First-principles data

According to r²SCAN, As replacing Si at the (114)[1-10] STGB in C11b MoSi₂ (Si substitutional site, 1.6 Å off the boundary plane, 1 solute/0.81 nm²) (remark: not checked against measurements) has an E_seg relative to a substitutional site in bulk MoSi₂ (negative if bound) of -0.10 eV.

According to r²SCAN, S substituting for Si at the coincidence interface of tetragonal MoSi₂(110) with Ti(0001) (in place of silicon at 1.0 Å from the interface, solute coverage of one atom per 0.71 nm², 4 surface cells matched to 9, twisted by 0.1°, titanium under 2.8% and 2.5% strain) (remark: not checked against measurements; an idealized interface, with no sites tried inside the Ti; a lower structure may exist; a lower, rearranged form isn't counted) has an E_seg relative to a substitutional site in bulk MoSi₂ (negative if bound) of -1.20 eV.

According to GGA-PBEsol, As substituting for Si at the tetragonal MoSi₂(110)/N-terminated TiN(111) coincidence interface (1 solute per 0.71 nm², 4:9 surface unit cell match, twist angle 0.1°, TiN strain 0.9% and 0.6%) (remark: not checked against measurements; an idealized interface, with no sites tried inside the TiN) has a ΔE_seg for the lowest-energy segregation site, bulk MoSi₂ substitutional reference (negative = attractive) of -0.84 eV.

According to r²SCAN, an Si-site Sb substitution at the coincidence interface joining tetragonal MoSi₂(110) to Si-terminated 3C-SiC(111) (most compressed Si site, solute density 1/0.71 nm⁻², coincidence cell 4:9, twist 0.1°, ε(SiC) = -2%, -2.3%) (remark: not checked against measurements; an idealized interface, with no sites tried inside the SiC) has an E_seg relative to a substitutional site in bulk MoSi₂ (negative if bound) of -0.07 eV.

At the r²SCAN level, Cl substituting for Mo at the coincidence interface of tetragonal MoSi₂(110) with Ru(0001) (in place of molybdenum at 1.3 Å from the interface, solute coverage of one atom per 1.24 nm², 7 surface cells matched to 19, twisted by 4.2°, ruthenium under 1.6% and 1.3% strain) (remark: not checked against measurements; an idealized interface, with no sites tried inside the Ru) shows an E_seg relative to a substitutional site in bulk MoSi₂ (negative if bound) of -3.14 eV.